Computed values

freestanding Hf$_{0.5}$Zr$_{0.5}$O$_{2}$ membrane with ($\bar{1}$11) faces and 6 cation layers, derived from the monoclinic P21/c polymorph, Hf and Zr in alternate planes, bare, doped with 1 Ge for Hf per 44 Å² cell, dopants in the outermost cation layer | PBEsol on r2SCAN+rVV10 geometries (remark: the same calculation in r2SCAN+rVV10 missed its lab check) | segregation energy from the film's middle (negative if favorable) -0.546 eV per Ge